Relaxed structures from a DFT study of interstitial Ag at the Cd core of the Frank partial of interstitial type in CdTe (F-43m)

They can include metastable forms and reference structures, such as a clean host or a free molecule. Learned potentials proposed many of the starting structures, and made any amorphous part.

The defect in the dipole's cell (AgCd312Te312, charge +1), relaxed in r2SCAN:
625
Lattice="24.1519 -24.6526 0.0031 23.9229 24.6526 -0.1369 0 0 18.5481" pbc="T T T"
Cd 36.147 -8.019 -0.06
Te 36.112 -5.135 -0.063
Cd 38.937 -4.904 -0.071
Te 28.104 -4.258 -0.056
Cd 30.845 -3.45 -0.054
Cd 44.568 -1.41 -0.121
Te 30.806 -0.552 -0.081
Te 22.616 -0.449 -0.051
Cd 25.331 0.466 -0.057
Te 25.298 3.318 -0.071
Te 33.546 3.361 -0.087
Cd 28.01 4.25 -0.087
Te 19.86 7.136 -0.068
Te 28.039 7.104 -0.098
Cd 22.58 8.016 -0.084
Te 35.944 7.974 -0.114
Cd 38.487 9.311 -0.126
Te 22.673 10.868 -0.093
Te 14.65 11.62 -0.065
Cd 17.43 12.157 -0.07
Te 17.422 14.985 -0.073
Cd 20.166 15.684 -0.102
Te 27.926 -15.615 -0.03
Cd 30.617 -14.767 -0.026
Te 14.688 -12.511 0.016
Te 30.631 -11.949 -0.035
Te 22.642 -11.823 -0.03
Cd 33.403 -11.366 -0.037
Cd 17.26 -11.252 -0.008
Cd 25.311 -10.847 -0.037
Te 33.364 -8.509 -0.047
Te 17.367 -8.409 -0.008
Cd 12.064 -8.166 0.018
Te 25.347 -8.008 -0.042
Cd 19.944 -7.163 -0.027
Cd 28.049 -7.111 -0.048
Te 12.232 -5.339 0.049
Cd 6.768 -5.093 0.014
Te 19.972 -4.303 -0.028
Cd 22.645 -3.306 -0.041
Te 6.711 -2.275 0.002
Te 39.022 -2.093 -0.046
Cd 4.046 -1.388 -0.006
Cd 17.053 0.309 -0.038
Te 17.012 3.321 0.012
Cd 19.736 4.253 -0.046
Te 11.857 8.56 0.02
Cd 14.698 8.753 -0.04
Cd 33.453 0.432 0.053
Cd 36.804 -0.298 0.161
Cd 11.82 5.803 0.297
Te 8.079 1.56 2.013
Cd 37.78 1.747 2.024
Cd 40.665 -1.388 2.143
Cd 13.672 -1.032 2.088
Te 40.59 1.403 2.075
Te 37.462 -9.095 2.244
Te 40.294 -5.834 2.226
Te 16.012 -4.68 2.237
Cd 34.898 -3.927 2.23
Te 43.246 -2.384 2.157
Cd 8.063 -1.238 2.228
Te 34.836 -0.98 2.19
Cd 5.377 2.396 2.182
Cd 45.546 2.4 2.176
Te 29.419 3.318 2.231
Te 12.856 4.108 2.232
Cd 23.888 4.232 2.249
Cd 32.096 4.324 2.207
Te 37.428 4.59 2.184
Cd 40.032 5.788 2.162
Te 23.953 7.083 2.233
Te 32.081 7.221 2.207
Cd 26.65 8.033 2.214
Cd 34.508 8.753 2.181
Te 26.726 10.882 2.206
Te 34.675 11.582 2.19
Cd 21.38 11.856 2.236
Cd 29.383 11.929 2.182
Te 21.428 14.692 2.23
Te 29.457 14.776 2.184
Cd 24.116 15.602 2.214
Cd 16.115 15.999 2.238
Cd 32.05 15.972 2.175
Te 24.125 18.434 2.206
Cd 26.774 19.424 2.199
Cd 18.895 19.462 2.196
Cd 24.159 23.229 2.226
Te 24.246 -23.256 2.291
Te 21.4 -19.443 2.298
Te 29.196 -19.444 2.275
Cd 24.027 -18.422 2.296
Te 16.029 -16.058 2.307
Te 31.922 -15.75 2.282
Te 23.967 -15.598 2.292
Cd 18.631 -14.892 2.302
Cd 26.624 -14.634 2.285
Te 34.692 -12.356 2.309
Te 18.666 -12.064 2.305
Te 26.633 -11.806 2.285
Cd 13.295 -11.737 2.34
Cd 21.279 -10.921 2.291
Cd 29.333 -10.943 2.282
Te 21.322 -8.076 2.288
Te 29.358 -8.107 2.275
Cd 15.953 -7.535 2.28
Cd 32.111 -7.405 2.274
Cd 23.992 -7.078 2.281
Te 8.231 -5.852 2.303
Te 32.119 -4.53 2.265
Te 24.037 -4.229 2.272
Cd 18.567 -3.398 2.292
Cd 26.742 -3.313 2.269
Te 2.871 -2.395 2.348
Te 18.503 -0.513 2.287
Te 26.74 -0.457 2.258
Cd 21.201 0.472 2.263
Cd 29.451 0.456 2.253
Te 21.156 3.333 2.269
Cd 15.645 4.582 2.257
Cd 7.692 6.095 2.278
Te 15.84 7.499 2.27
Cd 18.593 8.209 2.258
Te 18.652 11.067 2.257
Cd 13.353 12.696 2.252
Te 13.434 -8.902 2.364
Cd 10.808 -4.595 2.36
Cd 10.536 9.472 2.373
Te 10.878 -1.757 2.456
Cd 37.106 -0.079 4.237
Te 39.172 -2.024 4.415
Cd 35.748 5.22 4.428
Cd 11.777 5.468 4.444
Te 36.147 -5.157 4.498
Cd 38.951 -4.818 4.509
Cd 44.372 -1.43 4.55
Te 4.028 1.446 4.495
Te 44.344 1.381 4.5
Cd 41.712 2.316 4.454
Cd 8.967 2.362 4.545
Te 33.517 3.383 4.535
Te 41.424 5.091 4.492
Te 28.025 7.11 4.533
Te 35.937 8.012 4.503
Cd 30.671 8.185 4.497
Cd 38.528 9.287 4.495
Te 22.692 10.86 4.55
Te 30.746 11.044 4.508
Cd 25.382 11.801 4.535
Cd 33.28 12.375 4.51
Te 25.445 14.644 4.526
Cd 20.129 15.69 4.544
Cd 28.103 15.653 4.515
Te 20.147 18.511 4.541
Te 28.125 18.491 4.502
Cd 22.829 19.413 4.524
Te 22.858 22.243 4.522
Cd 25.535 -22.233 4.568
Te 25.303 -19.411 4.613
Cd 20.122 -18.507 4.628
Cd 27.941 -18.438 4.599
Te 20.021 -15.702 4.625
Te 27.924 -15.618 4.6
Cd 30.61 -14.764 4.583
Cd 22.653 -14.645 4.615
Te 14.707 -12.531 4.641
Te 30.63 -11.945 4.599
Te 22.644 -11.815 4.614
Cd 33.39 -11.318 4.625
Cd 17.263 -11.23 4.614
Cd 25.314 -10.841 4.607
Te 33.369 -8.474 4.603
Te 17.351 -8.385 4.597
Te 25.353 -8.001 4.602
Cd 36.166 -8.021 4.556
Cd 19.942 -7.176 4.607
Cd 28.055 -7.099 4.598
Cd 6.817 -5.073 4.611
Te 19.982 -4.316 4.592
Te 28.117 -4.246 4.59
Cd 14.697 -3.928 4.628
Cd 30.858 -3.426 4.59
Cd 22.653 -3.308 4.589
Te 6.86 -2.243 4.582
Cd 4.183 -1.37 4.633
Te 22.62 -0.452 4.573
Te 30.854 -0.525 4.567
Cd 17.105 0.409 4.614
Cd 33.537 0.42 4.618
Cd 25.33 0.465 4.574
Ag 37.212 2.62 4.622
Te 25.298 3.318 4.565
Te 16.969 3.363 4.576
Cd 19.723 4.25 4.583
Cd 28.007 4.254 4.551
Te 8.969 5.167 4.602
Te 19.868 7.132 4.575
Cd 22.592 8.009 4.562
Te 11.841 8.314 4.624
Cd 14.649 8.728 4.573
Te 14.606 11.593 4.584
Cd 17.383 12.159 4.567
Te 17.381 14.995 4.571
Te 9.502 -9.445 4.652
Cd 12.034 -8.099 4.679
Te 14.586 -1.071 4.677
Te 12.142 -5.268 4.753
Te 11.711 1.764 4.94
Cd 11.552 -1.097 5.084
Te 35.34 -1.043 6.288
Cd 42.987 -5.162 6.849
Cd 35.001 -3.91 6.793
Te 43.041 -2.35 6.848
Te 7.678 1.402 6.816
Te 40.487 1.36 6.784
Cd 45.596 2.391 6.804
Cd 32.071 4.422 6.845
Te 37.359 4.565 6.752
Cd 39.985 5.752 6.804
Te 32.057 7.298 6.816
Cd 34.518 8.752 6.836
Te 34.68 11.581 6.826
Cd 29.39 11.919 6.847
Te 29.456 14.767 6.841
Cd 24.119 15.6 6.84
Cd 32.039 15.98 6.846
Te 24.143 18.434 6.829
Cd 26.795 19.427 6.817
Cd 24.171 23.246 6.802
Te 24.311 -23.235 6.912
Te 29.205 -19.393 6.932
Cd 24.026 -18.419 6.932
Te 31.909 -15.705 6.915
Te 23.976 -15.595 6.932
Cd 18.61 -14.893 6.937
Cd 26.637 -14.633 6.924
Te 34.698 -12.397 6.918
Te 18.652 -12.06 6.935
Te 26.645 -11.802 6.923
Cd 21.269 -10.924 6.933
Cd 29.345 -10.927 6.918
Te 37.431 -9.067 6.903
Te 21.316 -8.077 6.928
Te 29.385 -8.086 6.912
Cd 15.983 -7.597 6.943
Cd 32.131 -7.327 6.916
Cd 23.986 -7.075 6.92
Te 40.22 -5.772 6.865
Te 16.099 -4.748 6.927
Te 32.19 -4.451 6.901
Te 24.031 -4.225 6.913
Cd 18.614 -3.382 6.91
Cd 26.738 -3.309 6.911
Te 2.885 -2.387 6.926
Cd 40.381 -1.445 6.899
Te 18.549 -0.505 6.909
Te 26.733 -0.453 6.891
Cd 21.235 0.477 6.896
Cd 29.449 0.46 6.897
Cd 5.074 2.45 6.9
Te 21.156 3.338 6.9
Te 29.419 3.328 6.858
Cd 23.891 4.23 6.888
Cd 7.714 6.156 6.91
Te 23.967 7.081 6.878
Te 15.818 7.491 6.906
Cd 26.667 8.027 6.867
Cd 18.59 8.21 6.891
Cd 10.543 9.411 6.914
Te 26.734 10.876 6.856
Te 18.646 11.066 6.878
Cd 21.379 11.854 6.864
Cd 13.346 12.724 6.904
Te 21.429 14.692 6.855
Cd 16.078 16.055 6.872
Te 21.405 -19.452 6.951
Te 16.017 -16.083 6.955
Cd 13.301 -11.753 6.953
Te 13.447 -8.923 6.972
Te 8.176 -5.843 6.968
Cd 8.092 -1.408 6.971
Cd 15.908 4.54 6.966
Cd 10.704 -4.517 7.094
Te 12.982 4.725 7.099
Cd 37.781 1.781 7.362
Te 10.768 -1.747 7.609
Te 12.023 2.141 7.646
Te 14.542 -0.913 8.817
Cd 9.233 2.529 8.809
Cd 36.171 -0.042 8.92
Te 38.694 -1.944 9.094
Cd 44.421 -1.432 9.118
Te 44.344 1.381 9.118
Te 33.463 3.557 9.148
Te 41.381 5.033 9.132
Te 35.977 7.987 9.121
Cd 38.515 9.323 9.13
Cd 22.841 19.418 9.138
Te 22.896 22.248 9.116
Te 27.927 -15.608 9.249
Cd 30.618 -14.759 9.249
Cd 22.635 -14.66 9.247
Te 30.631 -11.941 9.239
Te 22.641 -11.828 9.247
Cd 33.4 -11.35 9.234
Cd 25.31 -10.847 9.24
Te 33.358 -8.494 9.222
Te 25.353 -8.007 9.235
Cd 36.135 -7.959 9.217
Cd 19.948 -7.161 9.248
Cd 28.055 -7.102 9.229
Te 36.039 -5.084 9.216
Cd 38.86 -4.752 9.153
Te 19.975 -4.302 9.246
Te 28.128 -4.251 9.22
Cd 14.675 -3.755 9.159
Cd 30.864 -3.391 9.219
Cd 22.649 -3.305 9.234
Te 30.826 -0.512 9.214
Te 22.622 -0.448 9.224
Cd 17.057 0.311 9.236
Cd 25.34 0.465 9.22
Cd 41.693 2.237 9.172
Te 25.308 3.317 9.205
Cd 28.027 4.243 9.193
Cd 19.743 4.253 9.23
Cd 35.777 5.17 9.15
Te 9.058 5.268 9.218
Te 19.868 7.135 9.207
Te 28.047 7.101 9.184
Cd 22.591 8.012 9.194
Cd 30.707 8.154 9.182
Cd 14.7 8.771 9.237
Te 22.683 10.863 9.185
Te 30.763 11.02 9.165
Te 14.644 11.641 9.218
Cd 25.373 11.8 9.172
Cd 17.421 12.186 9.194
Cd 33.309 12.329 9.178
Te 25.426 14.642 9.165
Te 17.399 15.018 9.17
Cd 28.082 15.645 9.157
Cd 20.146 15.708 9.168
Te 20.156 18.528 9.15
Te 28.085 18.481 9.152
Cd 25.452 -22.222 9.284
Te 25.288 -19.399 9.26
Cd 20.067 -18.529 9.261
Cd 27.927 -18.426 9.252
Te 20.002 -15.719 9.256
Te 14.696 -12.503 9.282
Cd 17.268 -11.248 9.264
Te 9.52 -9.484 9.292
Te 17.37 -8.406 9.264
Cd 12.065 -8.162 9.305
Te 12.235 -5.336 9.329
Cd 6.774 -5.095 9.298
Te 6.718 -2.276 9.284
Cd 4.059 -1.382 9.282
Cd 33.535 0.477 9.316
Te 3.934 1.436 9.252
Te 17.017 3.323 9.287
Te 11.861 8.561 9.296
Cd 11.827 5.803 9.569
Cd 37.772 1.898 10.22
Cd 40.401 -1.424 11.238
Te 8.097 1.562 11.286
Te 40.233 -5.809 11.425
Te 43.048 -2.342 11.402
Cd 13.676 -1.034 11.364
Te 40.274 1.357 11.432
Te 37.347 4.429 11.397
Cd 39.887 5.734 11.414
Te 37.436 -9.048 11.533
Te 29.385 -8.083 11.55
Cd 32.136 -7.342 11.535
Cd 42.986 -5.158 11.456
Te 16.014 -4.686 11.51
Te 32.177 -4.466 11.535
Te 24.041 -4.231 11.545
Cd 26.746 -3.312 11.535
Cd 8.075 -1.235 11.504
Te 26.741 -0.457 11.542
Cd 21.204 0.471 11.535
Cd 29.457 0.455 11.532
Cd 5.4 2.406 11.455
Cd 45.481 2.387 11.482
Te 21.163 3.332 11.545
Te 29.428 3.321 11.519
Te 12.86 4.111 11.508
Cd 23.898 4.228 11.526
Cd 32.094 4.388 11.49
Cd 15.648 4.585 11.53
Te 5.059 5.216 11.547
Te 23.962 7.08 11.512
Te 32.09 7.267 11.514
Te 15.843 7.504 11.54
Cd 26.663 8.026 11.499
Cd 18.595 8.217 11.525
Cd 34.606 8.652 11.508
Te 26.732 10.875 11.489
Te 18.65 11.076 11.513
Te 34.71 11.503 11.487
Cd 21.379 11.864 11.502
Cd 29.389 11.917 11.483
Cd 13.348 12.736 11.532
Te 21.42 14.702 11.49
Te 29.461 14.767 11.472
Cd 24.108 15.609 11.481
Cd 16.091 16.022 11.48
Cd 32.049 15.97 11.471
Te 24.111 18.443 11.471
Cd 26.762 19.427 11.466
Cd 24.118 23.233 11.459
Te 24.194 -23.249 11.579
Te 21.375 -19.45 11.586
Cd 24.003 -18.418 11.576
Te 16.001 -16.098 11.577
Te 31.93 -15.74 11.556
Te 23.96 -15.594 11.571
Cd 18.598 -14.916 11.577
Cd 26.619 -14.626 11.561
Te 34.693 -12.343 11.579
Te 18.659 -12.082 11.577
Cd 13.299 -11.758 11.618
Te 26.642 -11.796 11.561
Cd 21.27 -10.931 11.566
Cd 29.344 -10.92 11.556
Te 13.439 -8.92 11.64
Te 21.321 -8.084 11.562
Cd 15.954 -7.543 11.555
Cd 23.99 -7.081 11.555
Te 8.235 -5.855 11.587
Cd 10.811 -4.599 11.642
Cd 34.96 -3.826 11.594
Cd 18.567 -3.4 11.566
Te 2.833 -2.39 11.608
Te 18.505 -0.514 11.561
Cd 7.705 6.105 11.552
Cd 10.543 9.484 11.645
Te 10.884 -1.762 11.737
Te 35.312 -0.96 11.977
Cd 44.309 -1.408 13.74
Cd 11.784 5.475 13.719
Cd 25.547 -22.226 13.817
Cd 39.039 -4.908 13.822
Cd 30.848 -3.429 13.844
Te 6.85 -2.237 13.846
Te 22.616 -0.455 13.849
Cd 25.325 0.465 13.847
Te 44.158 1.402 13.765
Te 4.034 1.45 13.755
Cd 41.5 2.344 13.777
Cd 8.984 2.366 13.818
Te 25.304 3.318 13.847
Te 33.49 3.291 13.805
Te 16.969 3.361 13.847
Cd 28.018 4.251 13.828
Cd 35.873 4.856 13.789
Te 41.321 5.118 13.768
Te 19.865 7.134 13.843
Te 28.038 7.107 13.822
Te 36.018 7.755 13.789
Cd 22.589 8.01 13.83
Cd 30.696 8.161 13.827
Cd 14.651 8.732 13.84
Cd 38.493 9.238 13.767
Te 22.686 10.863 13.816
Te 30.756 11.024 13.807
Te 14.609 11.598 13.846
Cd 25.375 11.804 13.805
Cd 17.387 12.161 13.825
Cd 33.302 12.336 13.786
Te 25.437 14.647 13.792
Te 17.376 14.997 13.807
Cd 20.121 15.704 13.801
Cd 28.094 15.656 13.787
Te 20.121 18.529 13.78
Te 28.118 18.495 13.768
Cd 22.802 19.431 13.778
Te 22.802 22.265 13.754
Te 25.313 -19.405 13.874
Cd 20.045 -18.527 13.894
Cd 27.95 -18.427 13.867
Te 19.995 -15.716 13.9
Te 27.933 -15.607 13.87
Cd 22.628 -14.656 13.889
Cd 30.619 -14.745 13.854
Te 14.707 -12.57 13.913
Te 30.647 -11.924 13.871
Te 22.636 -11.825 13.888
Cd 33.408 -11.283 13.892
Cd 17.254 -11.248 13.886
Cd 25.307 -10.848 13.88
Te 9.513 -9.48 13.929
Te 17.349 -8.4 13.87
Te 33.4 -8.434 13.864
Te 25.351 -8.008 13.875
Cd 36.193 -7.956 13.878
Cd 19.938 -7.183 13.879
Cd 28.054 -7.108 13.869
Cd 6.808 -5.066 13.881
Te 36.185 -5.053 13.908
Te 19.98 -4.322 13.864
Te 28.112 -4.255 13.861
Cd 14.699 -3.938 13.902
Cd 22.649 -3.311 13.858
Te 39.517 -2.141 13.875
Cd 4.171 -1.368 13.881
Te 30.864 -0.541 13.859
Cd 33.579 0.333 13.859
Cd 17.106 0.407 13.887
Cd 19.723 4.251 13.853
Te 8.977 5.171 13.876
Te 11.844 8.32 13.896
Cd 12.038 -8.116 13.954
Te 12.146 -5.284 14.029
Te 14.591 -1.08 13.952
Cd 36.89 -1.518 14.166
Te 11.726 1.764 14.219
Cd 11.561 -1.095 14.363
Cd 45.586 2.382 15.991
Cd 24.161 23.246 16.023
Te 24.301 -23.235 16.143
Cd 43.02 -5.181 16.135
Cd 29.436 0.457 16.142
Te 7.686 1.402 16.081
Te 40.239 1.373 16.109
Te 29.424 3.315 16.149
Cd 32.117 4.294 16.128
Cd 39.903 5.77 16.122
Te 32.102 7.191 16.117
Cd 26.655 8.031 16.135
Cd 34.582 8.648 16.051
Te 26.724 10.88 16.128
Te 18.642 11.067 16.142
Te 34.704 11.495 16.084
Cd 21.374 11.856 16.129
Cd 29.38 11.922 16.12
Te 21.422 14.695 16.11
Te 29.448 14.77 16.111
Cd 24.11 15.608 16.103
Cd 32.031 15.983 16.1
Te 24.129 18.443 16.077
Cd 26.783 19.432 16.078
Te 21.398 -19.458 16.187
Te 29.207 -19.394 16.199
Cd 24.02 -18.423 16.187
Te 15.992 -16.07 16.244
Te 31.909 -15.705 16.185
Te 23.973 -15.599 16.198
Cd 18.594 -14.897 16.216
Cd 26.635 -14.638 16.194
Te 34.697 -12.394 16.185
Te 18.645 -12.064 16.212
Cd 13.302 -11.783 16.22
Te 26.644 -11.806 16.195
Cd 21.262 -10.927 16.205
Cd 29.344 -10.935 16.192
Te 37.458 -9.087 16.178
Te 13.45 -8.948 16.244
Te 21.311 -8.08 16.201
Te 29.384 -8.095 16.186
Cd 15.982 -7.608 16.215
Cd 32.135 -7.36 16.188
Cd 23.981 -7.079 16.189
Te 40.281 -5.864 16.175
Te 8.17 -5.843 16.232
Te 16.099 -4.757 16.202
Te 32.16 -4.483 16.17
Te 24.023 -4.229 16.184
Cd 34.926 -3.834 16.235
Cd 18.612 -3.386 16.183
Cd 26.728 -3.315 16.174
Te 2.879 -2.383 16.175
Te 43.223 -2.37 16.157
Cd 8.086 -1.41 16.237
Te 18.546 -0.509 16.183
Te 26.727 -0.459 16.167
Cd 21.23 0.477 16.169
Cd 5.083 2.45 16.161
Te 21.15 3.338 16.173
Cd 23.883 4.233 16.158
Te 37.388 4.409 16.171
Cd 15.908 4.537 16.237
Cd 7.716 6.156 16.182
Te 23.958 7.084 16.15
Te 15.817 7.488 16.173
Cd 18.588 8.21 16.159
Cd 10.541 9.412 16.185
Cd 13.347 12.702 16.172
Cd 16.119 15.971 16.16
Te 35.053 -0.853 16.309
Cd 10.702 -4.521 16.361
Cd 40.656 -1.362 16.363
Te 12.982 4.729 16.375
Te 10.76 -1.753 16.88
Te 12.024 2.146 16.927
Cd 37.863 2.015 17.593
Te 14.538 -0.915 18.088
Cd 9.226 2.526 18.087
Cd 41.793 2.292 18.246
Cd 14.673 -3.758 18.429
Te 44.419 1.391 18.352
Cd 35.845 5.147 18.413
Te 41.425 5.072 18.38
Cd 30.709 8.132 18.423
Te 30.763 11.001 18.425
Cd 25.361 11.807 18.441
Cd 33.301 12.329 18.389
Te 25.416 14.649 18.431
Cd 28.071 15.656 18.423
Te 20.191 18.502 18.429
Te 28.075 18.49 18.415
Cd 22.868 19.41 18.416
Te 23.012 22.235 18.396
Cd 25.454 -22.231 18.518
Te 25.284 -19.407 18.515
Cd 20.114 -18.51 18.513
Cd 27.922 -18.433 18.518
Te 20.016 -15.704 18.524
Cd 22.65 -14.652 18.517
Te 9.516 -9.485 18.541
Te 3.936 1.431 18.506
Te 9.052 5.265 18.493
